Calculated properties

Crystal; Space group; Theory; Shear modulus [GPa]; Young's modulus [GPa]
Al7BN8; Cm; r2SCAN+rVV10; 138; 344
BaCa2Pt; Cmcm; r2SCAN+rVV10; 12; 31
Ge2SbTe4; C2/m; r2SCAN+rVV10; 17; 45
Ag2HgGeSeS3; Cm; r²SCAN; 15; 42
NaYI4; P2/m; r²SCAN; 5; 13
BaPtGe; P213; r²SCAN; 25; 67
InWO4; Cmmm; r2SCAN+U; 92; 241
CdCN2; R-3m; r2SCAN+rVV10; 21; 59
Zr6CN2; C2/m; r²SCAN; 87; 220
Ag2Cr3TaS8; R-3m; r²SCAN; 28; 76
CuZn2AlS4; I-4; r²SCAN; 37; 96
β-Sr2SiO4; -; r²SCAN; 50; 126